We ran vdW-DF on In_Ag^{×} (site 2 of 4) in AuAg9In2 in P4/mmm (vs. pure elements, 24 atoms/cell) and found that its formation enthalpy is 0.36 eV.

We ran DFT (PBEsol) on the (10-10) facet of CdAl in R-3m (6.0 Å slab) and found that its E_surf is 0.75 J/m^2.

We ran RPBE on the (11-20) facet of CdInAlO4 in R3m (8.4 Å slab) (remark: doubtful: it includes the strain energy of another functional's geometry) and found that its E_surf is 0.56 J/m^2.

When a (11-20) film of PdAu (about 8 Å thick ({110} on the underlying cubic axes), with Pt for the outermost Pd) is calculated with DFT (PBEsol), the electron work function is 5.35 eV.

When the (110) facet of antifluorite potassium oxide (11.2 Å slab) is calculated with DFT (PBEsol), the ionization potential is 2.52 eV.

When the (11-20) facet of Ga2AsSb in P3m1 (6.2 Å slab) is calculated with DFT (PBEsol), the electron affinity is 4.59 eV.

When GaAlP2 in P-4m2 is calculated with PET-OMat-S (machine-learned potential), the elastic stiffness coefficient c44 is 61.56 GPa, the Poisson's ratio (Hill) is 0.243, the longitudinal sound velocity v_l (polycrystalline) is 6.727 km/s, the aggregate shear-wave velocity V_S is 3.918 km/s and the elastic Debye temperature θ_D is 470.0 K.

When the (11-20) facet of rhombohedral BiAlO3 in R3c (8.1 Å slab) is calculated with PBE+D3(BJ) (remark: doubtful: it includes the strain energy of another functional's geometry), the E_surf is 1.49 J/m^2.